First-principles data

Within r2SCAN, a Ga atom (bonded to 4 O; 2.54 Å from the defect) at interstitial H (charge +1; as a hydroxyl; nearest metals Ga at 2.5 Å, Ga at 2.5 Å, In at 2.6 Å, Ga at 2.7 Å and In at 3.1 Å) in amorphous InGaZnO_x (In/Ga/Zn molar ratio 2/2/1) (remark: such values missed their lab check; a learned potential made the glass) is found to have a quadrupole coupling C_Q of ⁷¹Ga of -11.7 MHz and a field-gradient asymmetry η of 0.38. Within HSE06 on r2SCAN geometries, a Ga atom (bonded to 4 O; 3.85 Å from the defect) (the higher in coupling of 2 such) at interstitial H (charge -1; as a hydroxyl; nearest metals Ga at 2.4 Å, Ga at 2.5 Å, Zn at 2.5 Å, Zn at 2.7 Å and In at 2.9 Å) in amorphous InGaZnO4 of low density (5.53 g/cm³) (remark: such values missed their lab check; a learned potential made the glass; metals trap two of the electrons, and in HSE06 such forms are almost never as stable as charge +1; includes a lasting rearrangement of the glass) is found to have a quadrupole coupling C_Q of ⁷¹Ga of 14.7 MHz. A Ga atom (with a share of the trapped electrons; neighbours O at 1.89, 1.90 and 1.93 Å; nearest metal In at 2.61 Å; 1.55 Å from the defect) at an O vacancy (charge 0; the missing O was bonded to 1 In and 2 Ga; nearest metals In at 1.1 Å, Ga at 1.5 Å, Ga at 3.2 Å, Ga at 3.3 Å and Ga at 3.4 Å) in amorphous In-Ga-Zn oxide (In:Ga:Zn = 1:4:1) was studied in r2SCAN (remark: such values missed their lab check; a learned potential made the glass; includes a lasting rearrangement of the glass), where its quadrupole coupling C_Q of ⁷¹Ga equals -11.8 MHz and its field-gradient asymmetry η equals 0.28. A Ga atom (bonded to 4 O; 3.69 Å from the defect) at interstitial H (charge +1; as a hydroxyl; nearest metals Zn at 2.5 Å, Zn at 2.5 Å, In at 2.7 Å, Zn at 2.7 Å and In at 3.0 Å) in amorphous InGaZnO_x (In/Ga/Zn molar ratio 2/1/3) was studied in HSE06 on r2SCAN geometries (remark: such values missed their lab check; a learned potential made the glass), where its quadrupole coupling C_Q of ⁷¹Ga equals -13.7 MHz. A Ga atom (neighbours O at 1.85, 1.93, 2.02 and 2.03 Å; H at 1.61 Å; nearest metal Ga at 2.72 Å; 1.61 Å from the defect) at an O vacancy holding one H (charge +1; as H on metal; the missing O was bonded to 3 Ga; nearest metals Ga at 1.9 Å, Ga at 2.4 Å, Ga at 2.6 Å, Ga at 3.0 Å and Zn at 3.3 Å) in amorphous Ga-Zn oxide (Ga:Zn = 2:1) was studied in r2SCAN (remark: such values missed their lab check; a learned potential made the glass; includes a lasting rearrangement of the glass; the sign means little, as η is near 1), where its quadrupole coupling C_Q of ⁷¹Ga equals 14.2 MHz and its field-gradient asymmetry η equals 0.94. A Ga atom (bonded to 4 O; 2.88 Å from the defect) at interstitial H (charge +1; as a hydroxyl; nearest metals Zn at 2.3 Å, Ga at 2.4 Å, Zn at 2.7 Å, In at 2.8 Å and Ga at 2.9 Å) in amorphous InGaZnO_x (In/Ga/Zn molar ratio 3/1/2) was studied in LAK on r2SCAN geometries (remark: such values missed their lab check; a learned potential made the glass; the sign means little, as η is near 1), where its quadrupole coupling C_Q of ⁷¹Ga equals 12.1 MHz. A Ga atom (bonded to 4 O; to 5 O without the defect; 3.94 Å from the defect) at an O vacancy (charge +2; the missing O was bonded to 4 In; nearest metals In at 2.1 Å, In at 2.2 Å, In at 2.5 Å, In at 2.7 Å and Ga at 3.7 Å) in amorphous InGaO_x (In/Ga = 1/1) was studied in r2SCAN (remark: such values missed their lab check; a learned potential made the glass), where its quadrupole coupling C_Q of ⁷¹Ga equals -20.0 MHz and its field-gradient asymmetry η equals 0.58. A Ga atom (bonded to 5 O; 2.99 Å from the defect) at interstitial H (charge +1; as a hydroxyl; nearest metals Zn at 2.6 Å, In at 2.8 Å, Zn at 2.8 Å, In at 2.9 Å and Ga at 3.0 Å) in amorphous In-Ga-Zn oxide (In:Ga:Zn = 5:1:3) was studied in LAK on r2SCAN geometries (remark: such values missed their lab check; a learned potential made the glass; includes a lasting rearrangement of the glass), where its quadrupole coupling C_Q of ⁷¹Ga equals 16.2 MHz. A Ga atom (bonded to 5 O; 2.77 Å from the defect) at interstitial H (charge -1; as a hydroxyl; nearest metals Ga at 2.4 Å, Ga at 2.6 Å, Ga at 2.7 Å, Ga at 2.8 Å and Ga at 2.9 Å) in am-Ga2O3 was studied in LAK on r2SCAN geometries (remark: such values missed their lab check; a learned potential made the glass; metals trap two of the electrons, and in HSE06 such forms are almost never as stable as charge +1; includes a lasting rearrangement of the glass), where its quadrupole coupling C_Q of ⁷¹Ga equals 13.4 MHz. Within r2SCAN, a Ga atom (bonded to 4 O; 2.80 Å from the defect) at interstitial H (charge -1; as H on metal; nearest metals In at 1.9 Å, Ga at 2.0 Å, Ga at 2.1 Å, Ga at 2.8 Å and Zn at 3.4 Å) in amorphous InGaZnO_x (In/Ga/Zn molar ratio 4/2/3) (remark: such values missed their lab check; a learned potential made the glass; usually not the lowest form at this charge) is found to have a quadrupole coupling C_Q of ⁷¹Ga of 16.3 MHz and a field-gradient asymmetry η of 0.58. Within r2SCAN, a Ga atom (bonded to 5 O; 3.99 Å from the defect) at an O vacancy holding one H (charge +1; as H on metal; the missing O was bonded to 3 Ga; nearest metals Ga at 2.0 Å, Ga at 2.2 Å, Ga at 2.7 Å, Ga at 3.0 Å and Ga at 3.3 Å) in amorphous In-Ga oxide (In:Ga = 1:5) (remark: such values missed their lab check; a learned potential made the glass; includes a lasting rearrangement of the glass) is found to have a quadrupole coupling C_Q of ⁷¹Ga of 26.5 MHz and a field-gradient asymmetry η of 0.73. Within LAK on r2SCAN geometries, a Ga atom (bonded to 4 O; 3.96 Å from the defect) at interstitial H (charge +1; as a hydroxyl; nearest metals In at 2.5 Å, In at 2.7 Å, In at 2.7 Å, In at 2.9 Å and In at 3.0 Å) in amorphous InGaO_x (In/Ga = 3/1) (remark: such values missed their lab check; a learned potential made the glass; includes a lasting rearrangement of the glass) is found to have a quadrupole coupling C_Q of ⁷¹Ga of 31.1 MHz. Within LAK on r2SCAN geometries, a Ga atom (bonded to 5 O; 3.27 Å from the defect) at interstitial H (charge -1; as a hydroxyl; nearest metals In at 2.4 Å, In at 2.5 Å, In at 2.6 Å, Ga at 2.8 Å and In at 3.1 Å) in amorphous InGaO_x (In/Ga = 2/1) (remark: such values missed their lab check; a learned potential made the glass; the structure isn't a minimum in HSE06; it may ionize in a larger cell; metals trap two of the electrons, and in HSE06 such forms are almost never as stable as charge +1) is found to have a quadrupole coupling C_Q of ⁷¹Ga of 26.0 MHz. Within HSE06 on r2SCAN geometries, a Ga atom (bonded to 4 O; 3.29 Å from the defect) at interstitial H (charge -1; as H on metal; nearest metals Zn at 1.7 Å, Ga at 1.9 Å, Ga at 2.5 Å, Ga at 2.8 Å and Zn at 3.1 Å) in amorphous In-Ga-Zn oxide (In:Ga:Zn = 1:2:1) (remark: such values missed their lab check; a learned potential made the glass; usually not the lowest form at this charge; includes a lasting rearrangement of the glass) is found to have a quadrupole coupling C_Q of ⁷¹Ga of -12.1 MHz. Within LAK on r2SCAN geometries, a Ga atom (bonded to 5 O; to 4 O without the defect; 2.57 Å from the defect) at interstitial H (charge -1; as a hydroxyl; nearest metals In at 2.5 Å, Zn at 2.6 Å, Ga at 2.6 Å, In at 2.6 Å and In at 3.0 Å) in amorphous InGaZnO_x (In/Ga/Zn molar ratio 2/1/1) (remark: such values missed their lab check; a learned potential made the glass; it may ionize in a larger cell; metals trap two of the electrons, and in HSE06 such forms are almost never as stable as charge +1; includes a lasting rearrangement of the glass) is found to have a quadrupole coupling C_Q of ⁷¹Ga of 16.3 MHz. A Ga atom (bonded to 4 O at 1.78 to 1.93 Å) in amorphous GaZnO_x (Ga/Zn = 5/1) (defect-free, quenched sample 1) was studied in r2SCAN (remark: such values missed their lab check; a learned potential made the glass), where its quadrupole coupling C_Q of ⁷¹Ga equals 25.9 MHz and its field-gradient asymmetry η equals 0.73.